[HSE06] Ga2Al3O8 (#12), -2% equibiaxial strain in (010): volume = 9.5 Å³/atom